crystal, symmetry, case, functional, calculated VBM–CBM gap [eV]
Ir2 Ni1, Immm, -, PBEsol, 0.00
Ag1 Se3 Sr1 Y1, P2_1/m, "(010) face, 8.2 Å thick film", HSE06, 2.62